Computed values

Crystal	Symmetry	Method	Result
tetragonal Y2ScSnC	P4/mmm, #123	r²SCAN	electric field gradient V_zz at Y -22.1 ×10²¹ V/m²; electric field gradient asymmetry η at the yttrium nucleus 0.01; electric field gradient V_zz at Sc -12.6 ×10²¹ V/m²; electric field gradient asymmetry η at the scandium nucleus 0.00; magnitude of the Sc quadrupole coupling constant 67.3 MHz; highest-frequency Sc NQR line 14.4 MHz
orthorhombic Pr3SbO7	Cmcm, #63	r²SCAN	electric field gradient V_zz at Sb 11.9 ×10²¹ V/m²; electric field gradient asymmetry η at the antimony nucleus 0.09; magnitude of the Sb quadrupole coupling constant 157 MHz; highest-frequency Sb NQR line 47.0 MHz
BaSn2IF5	Pmma	r²SCAN	electric field gradient V_zz at I 4.43 ×10²¹ V/m²; electric field gradient asymmetry η at the iodine nucleus 0.90; magnitude of the I quadrupole coupling constant 73.7 MHz; highest-frequency I NQR line 19.8 MHz
langasite-type Pb3Mn3(TeO6)(PO4)2	-	r2SCAN+U	electric field gradient V_zz at P -1.94 ×10²¹ V/m²; electric field gradient asymmetry η at the phosphorus nucleus 0.00; electric field gradient V_zz at Te 0.93 ×10²¹ V/m²; electric field gradient asymmetry η at the tellurium nucleus 0.09
tetragonal RaGdCuO2(BO3)	P4bm, #100	r2SCAN+U	electric field gradient V_zz at Cu -7.93 ×10²¹ V/m²; electric field gradient asymmetry η at the copper nucleus 0.19; magnitude of the Cu quadrupole coupling constant 42.2 MHz; highest-frequency Cu NQR line 21.2 MHz; electric field gradient V_zz at B 2.79 ×10²¹ V/m²; electric field gradient asymmetry η at the boron nucleus 0.02
Fe3RhIr2	Cmmm	r²SCAN	electric field gradient V_zz at Rh -1.62 ×10²¹ V/m²; electric field gradient asymmetry η at the rhodium nucleus 0.25
Tl6I5Br	C2/m	r2SCAN+rVV10	electric field gradient V_zz at Br -0.56 ×10²¹ V/m²; electric field gradient asymmetry η at the bromine nucleus 0.94; magnitude of the Br quadrupole coupling constant 4.17 MHz; highest-frequency Br NQR line 2.37 MHz
monoclinic La3CuSn3	C2/m, #12	r²SCAN	electric field gradient V_zz at Cu 0.86 ×10²¹ V/m²; electric field gradient asymmetry η at the copper nucleus 0.20; magnitude of the Cu quadrupole coupling constant 4.59 MHz; highest-frequency Cu NQR line 2.31 MHz
monoclinic Ba2Co(OH)6	P2_1/c, #14	r2SCAN+U	electric field gradient V_zz at Ba 5.77 ×10²¹ V/m²; electric field gradient asymmetry η at the barium nucleus 0.57; magnitude of the Ba quadrupole coupling constant 32.9 MHz; highest-frequency Ba NQR line 17.3 MHz; electric field gradient V_zz at Co 10.1 ×10²¹ V/m²; electric field gradient asymmetry η at the cobalt nucleus 0.16
orthorhombic Mg2NiCuGe2	Ibam, #72	r²SCAN	electric field gradient V_zz at Ge -3.23 ×10²¹ V/m²; electric field gradient asymmetry η at the germanium nucleus 0.22; magnitude of the Ge quadrupole coupling constant 15.3 MHz; highest-frequency Ge NQR line 2.54 MHz
orthorhombic Ca3Ga9Ge2	Immm, #71	r²SCAN	electric field gradient V_zz at Ge -7.25 ×10²¹ V/m²; electric field gradient asymmetry η at the germanium nucleus 0.43; magnitude of the Ge quadrupole coupling constant 34.3 MHz; highest-frequency Ge NQR line 5.64 MHz
monoclinic C3H10NBr	P2_1/m, #11	r2SCAN+rVV10	electric field gradient V_zz at N -2.37 ×10²¹ V/m²; electric field gradient asymmetry η at the nitrogen nucleus 0.02; magnitude of the N quadrupole coupling constant 1.17 MHz; highest-frequency N NQR line 0.883 MHz; electric field gradient V_zz at Br 5.82 ×10²¹ V/m²; electric field gradient asymmetry η at the bromine nucleus 0.10